Computed values

[DFT (PBEsol)] SrTiO3 in its perovskite form, (110) film, -1% biaxial epitaxial strain, Cm phase, apc ≤ bpc (remark: not checked against measurements; functionals disagree on whether it's polar; the cell is polar, so this may be a frozen ferroelectric's response; its symmetry isn't settled; omits the quantum motion that keeps real SrTiO3 non-polar): ionic contribution to the polarization based on formal charges = 7.3 μC/cm²
[DFT (PBEsol)] rutile-type TiO2 with 1 Er and 1 Ta substituted on the Ti sublattice per 8-formula-unit cell, lowest-energy configuration found, relaxed to zero stress, space group Cm, parent rutile axes with a ≤ b (remark: not checked against measurements; the cell is polar, so this may be a frozen ferroelectric's response; undoped rutile TiO2 comes out much too soft; includes local shifts around the defects): ionic contribution to the polarization based on formal charges = 4.5 μC/cm²
[DFT (PBEsol)] rutile TiO2 with 1 Zr for Ti in 8 formula units, (110) film at +2% biaxial strain, space group Cm, the ideal rutile cell's axes a ≤ b (remark: not checked against measurements; functionals disagree on how polar it is; for one orientation of the dopants; the cell is polar, so this may be a frozen ferroelectric's response; undoped rutile TiO2 comes out much too soft; includes local shifts around the defects): ionic contribution to the polarization based on formal charges = 10.6 μC/cm²
[DFT-LDA] rutile cell of 16 TiO2 formula units with 1 Ti replaced with Zn and 1 O atom removed, lowest-energy configuration found, relaxed to zero stress, space group Cm, parent rutile axes with a ≤ b (remark: not checked against measurements; the cell is polar, so this may be a frozen ferroelectric's response; undoped rutile TiO2 comes out much too soft; includes local shifts around the defects): ionic contribution to the polarization based on formal charges = 8.3 μC/cm²